First-principles data

At the PBE0 level, AgAuLiPO4 [I-4] shows a calculated bandgap of 2.47 eV.
At the HISS level, a (001) slab of NaScGe2O6 [No. 15] (10.7 Å thick film) shows a calculated bandgap of 4.31 eV.